Simulation summary

Within SevenNet-l3i5 (machine-learned potential), Hf₄PdCd (C2/m, No. 12) (-2% strain applied along the [010] axis) is found to have a volume of 20.7 Å³/atom.
Hf2NbTiO8 (P-42m) was studied in DFT (PBEsol) (remark: doubtful: the run may have ended in a false, metastable or unconverged electronic or spin state), where its density of states within about 0.4 eV of the Fermi level equals 0.369 states/eV per atom and its largest spin moment on one atom equals 0.001 μB.
Ta₂NbCrV₂C₄ (Pm, No. 6) was studied in AM05, where its formation energy equals -0.49 eV/atom.
Mg₃CuO₄ (Pm-3m, No. 221) was studied in DFT (PBEsol), where its Poisson's ratio (Hill average) equals 0.242, its longitudinal speed of sound in a polycrystal equals 8.351 km/s, its transverse speed of sound in a polycrystal equals 4.874 km/s and its elastic Debye temperature equals 766.3 K.
TaVC₂ (P4/mmm, No. 123) (same cell size and shape as TaNbC₂) was studied in DFT (r2SCAN), where its elastic Debye temperature equals 623.3 K.
Sc₃InB (Pm-3m, No. 221) (same cell size and shape as Sc₃InN) was studied in PET-OMat-S (machine-learned potential), where its bulk modulus equals 120 GPa.
Zr₂Cd (I4/mmm, No. 139) was studied in DFT (r2SCAN) (remark: doubtful: it includes the strain energy of another functional's geometry), where its formation energy equals -0.13 eV/atom.
Ta₂NiS₅ (Cmcm, No. 63) (+0.5% isotropic strain within the (010) plane) was studied in PBE+D3(BJ), where its longest distance from S to its first shell of neighbours equals 2.535 Å and its strain normal to the (010) plane equals -0.316 %.